First-principles data

Q: What does r2SCAN meta-GGA give for orthorhombic intermetallic ZrW14Mo [Cmmm]?
A: The energy width ΔE of the hyperbolic window is 0.00 eV and the mean imaginary part of the interband dielectric function from 800 to 2500 nm is 33.

Task: estimate the HSE06 hybrid DFT result for monoclinic KVO2(SeO4)·H2O [P21/c].
Answer: calculated direct band gap 4.55 eV and calculated band-gap energy (incl. SOC) 4.49 eV

Task: estimate the r2SCAN+rVV10 result for triclinic TaTe2Cl6 [P-1].
Answer: average atomic basin volume of tantalum from Bader analysis 10.8 Å³, average atomic basin volume of tellurium from Bader analysis 33.7 Å³ and average atomic basin volume of chlorine from Bader analysis 29.3 Å³

Task: estimate the r2SCAN+rVV10 result for monoclinic Ag4SbTe4 [C2/m].
Answer: intensity reflection coefficient at 450 nm 57 %, intensity reflection coefficient at 550 nm 51 %, intensity reflection coefficient at 633 nm 44 % and intensity reflection coefficient at 650 nm 44 %

Task: estimate the r2SCAN+rVV10 result for monoclinic C4H12N14O2 [P21/c].
Answer: me* 19.00 mₑ

Q: What does r2SCAN meta-GGA give for cubic intermetallic TaFeCoSn [F-43m]?
A: The Drude plasma frequency is 2.53 eV, the root mean square (RMS) electron velocity on the Fermi surface is 3.93 ×10⁵ m/s, the product of electrical resistivity ρ and carrier mean free path λ is 31.1 ×10⁻¹⁶ Ω m² and the spin polarization of the current is 99 %.

Task: estimate the r2SCAN+U+rVV10 result for triclinic MoKH2Br8 [P-1].
Answer: energy above the ground-state hull 97 meV atom⁻¹ and mass per unit volume 3.74 g cm⁻³

Task: estimate the r2SCAN meta-GGA result for tetragonal intermetallic NbMn2Pt [P4/mmm].
Answer: saturation magnetic polarisation Js 0.97 T and spin polarization at EF -32 %